Formula  Space group  Case  Method  Remark  Result
Pd-Au compound Pd$_2$Au  Cmcm  -  PBEsol  -  average DOS within approximately ±0.2 eV of the Fermi level 1.250 states/eV per atom
niobium vanadium nitride (NbVN$_2$)  Pmm2  (001)-plane biaxial strain: +0.8%  r2SCAN  -  average DOS within approximately ±0.2 eV of the Fermi level 0.102 states/eV per atom; strain energy 2.924 meV per atom; average in-plane stress (tensile positive) 5.938 GPa
Re3C  Cmcm  -  SCAN  -  average DOS within approximately ±0.2 eV of the Fermi level 0.246 states/eV per atom
PSbSr  P4/nmm  (001)-plane biaxial strain: +1.6%  r2SCAN  doubtful: the k-mesh, or the interpolation on it, may be too coarse  average DOS within approximately ±0.2 eV of the Fermi level 0.099 states/eV per atom
PSbScV  P6$_3$mc  under +3.38% shear between [0001] and [11$\bar{2}$0]  optB86b-vdW  doubtful  average DOS within approximately ±0.2 eV of the Fermi level 0.342 states/eV per atom
Rh  Fm-3m  at 5 GPa  MS2  -  average DOS within approximately ±0.2 eV of the Fermi level 1.156 states/eV per atom; mean Fermi velocity ⟨v$_F$⟩ 6.544 10⁵ m/s
AuCoIn2Sn6  C2  -  r2SCAN  doubtful  average DOS within approximately ±0.2 eV of the Fermi level 0.405 states/eV per atom
hafnium zirconium carbide (Hf$_2$ZrC$_3$)  P$\bar{3}$m1  constrained to the Hf$_2$TiC$_3$ lattice  WC  -  average DOS within approximately ±0.2 eV of the Fermi level 0.138 states/eV per atom
strontium ruthenium niobium oxide (Sr$_2$RuNbO$_6$)  P4/mmm  -  PBE  -  average DOS within approximately ±0.2 eV of the Fermi level 0.246 states/eV per atom; maximum atom-resolved spin moment 0.880 Bohr magnetons
CPbSnV  Pmm2  at 10 gigapascals  r2SCAN  -  average DOS within approximately ±0.2 eV of the Fermi level 0.508 states/eV per atom
cobalt nickel silicide (Co$_3$NiSi$_4$)  R3  at 6 gigapascals  r2SCAN  -  average DOS within approximately ±0.2 eV of the Fermi level 0.367 states/eV per atom
Mn-Fe compound MnFe$_2$  Fmmm  -  LAK  -  average DOS within approximately ±0.2 eV of the Fermi level 0.724 states/eV per atom; mean Fermi velocity ⟨v$_F$⟩ 3.999 10⁵ m/s; degree of spin polarisation around E$_F$ -55.40 %; maximum atom-resolved spin moment 3.220 Bohr magnetons
ordered Mg$_{0.5}$Cd$_{0.5}$BC  Pmm2  -  LDA  -  average DOS within approximately ±0.2 eV of the Fermi level 0.170 states/eV per atom
VTaCSi  R3m  +1% uniaxial strain along [0001]  LDA  -  average DOS within approximately ±0.2 eV of the Fermi level 0.878 states/eV per atom; mean Fermi velocity ⟨v$_F$⟩ 3.525 10⁵ m/s; strain energy 0.639 meV per atom; uniaxial stress (tension positive) 1.735 GPa
Fe-Mn-Pt compound Fe$_5$Mn$_3$Pt$_2$  R$\bar{3}$m  -  PBEsol  -  average DOS within approximately ±0.2 eV of the Fermi level 1.542 states/eV per atom; degree of spin polarisation around E$_F$ 3.12 %; maximum atom-resolved spin moment 2.736 Bohr magnetons
ordered Sn$_{0.25}$Ge$_{0.75}$  P3m1  -  PBEsol+SOC  -  average DOS within approximately ±0.2 eV of the Fermi level 0.092 states/eV per atom
Ti2CrN3  P-3m1  on the lattice of Ti2MoN3  PBEsol  -  average DOS within approximately ±0.2 eV of the Fermi level 0.524 states/eV per atom; degree of spin polarisation around E$_F$ 19.39 %; maximum atom-resolved spin moment 2.066 Bohr magnetons
Cr-Fe-Co-Cu compound CrFeCoCu  F$\bar{4}$3m  -  PBEsol  doubtful  average DOS within approximately ±0.2 eV of the Fermi level 1.664 states/eV per atom; mean Fermi velocity ⟨v$_F$⟩ 0.999 10⁵ m/s; degree of spin polarisation around E$_F$ 42.37 %
Pd-Cu-Sn compound PdCuSn$_8$  C222  -  revPBE  -  average DOS within approximately ±0.2 eV of the Fermi level 0.436 states/eV per atom
aluminum antimonide  P6$_3$/mmc  -  PBEsol  -  average DOS within approximately ±0.2 eV of the Fermi level 0.587 states/eV per atom
Al2PBr  R-3m  at 1.5 GPa  PBE  -  average DOS within approximately ±0.2 eV of the Fermi level 0.431 states/eV per atom
NiCu3  Cmmm  -  vdW-DF-cx  -  average DOS within approximately ±0.2 eV of the Fermi level 0.510 states/eV per atom; mean Fermi velocity ⟨v$_F$⟩ 5.483 10⁵ m/s
TaVH  Cm  -3% biaxial strain in the (001) plane  r2SCAN  -  average DOS within approximately ±0.2 eV of the Fermi level 0.556 states/eV per atom; mean Fermi velocity ⟨v$_F$⟩ 4.745 10⁵ m/s
Ba2PbSnO6  P4/mmm  -0.75% uniaxial strain along [100]  PBE  doubtful  average DOS within approximately ±0.2 eV of the Fermi level 0.052 states/eV per atom
MoSi  P213  +1.2% biaxial strain in the (110) plane  PBE  -  average DOS within approximately ±0.2 eV of the Fermi level 0.701 states/eV per atom; strain energy 5.213 meV per atom; average in-plane stress (tensile positive) 4.814 GPa
Al-In-Mn-Ni compound AlInMnNi  P4/mmm  (001)-plane biaxial strain: +3%  PBEsol  -  average DOS within approximately ±0.2 eV of the Fermi level 0.581 states/eV per atom; degree of spin polarisation around E$_F$ -1.49 %; maximum atom-resolved spin moment 2.590 Bohr magnetons; strain energy 10.15 meV per atom; average in-plane stress (tensile positive) 3.859 GPa
Ti-Mo-Co compound TiMoCo$_4$  F$\bar{4}$3m  -  PBE  -  average DOS within approximately ±0.2 eV of the Fermi level 1.826 states/eV per atom
ClCoNiP  P3m1  -  LDA  doubtful  average DOS within approximately ±0.2 eV of the Fermi level 0.479 states/eV per atom; degree of spin polarisation around E$_F$ -35.31 %
Cd3SeTe2  P-3m1  at 1.5 GPa  WC  doubtful  average DOS within approximately ±0.2 eV of the Fermi level 0.338 states/eV per atom
palladium gold tin antimonide (PdAuSn$_4$Sb$_4$)  C222  +2.4% uniaxial strain parallel to [010]  PBE  doubtful  average DOS within approximately ±0.2 eV of the Fermi level 0.509 states/eV per atom; strain energy 3.064 meV per atom
ZrW2MoN4  P2/m  -  r2SCAN  -  average DOS within approximately ±0.2 eV of the Fermi level 0.400 states/eV per atom
W-Mn-Sn compound WMn$_2$Sn  Fm$\bar{3}$m  -  PBE  doubtful  average DOS within approximately ±0.2 eV of the Fermi level 0.310 states/eV per atom